Task: estimate the r²SCAN result for an O atom (bonded to 2 Ga and 1 Zn; 2.87 Å from the defect) at an O vacancy holding one H (charge -1; as H on metal; the missing O was bonded to 2 In and 2 Zn; nearest metals In at 1.7 Å, Zn at 1.8 Å, In at 2.1 Å, Zn at 2.3 Å and Ga at 3.4 Å) in amorphous InGaZnO4 of low density (5.24 g/cm³) (remark: not checked against measurements; a learned potential made the glass; it may ionize in a larger cell; metals trap two of the electrons, and in HSE06 such forms are almost never as stable as charge +1; without the cell's charged background, about 0.2 eV higher per unit of positive charge; with the core hole its sign may differ).
Answer: ΔEB(O 1s, initial state) with respect to the pristine-film O average 0.19 eV and ΔEB(O 1s, initial state) with respect to the same site in the defect-free cell 0.08 eV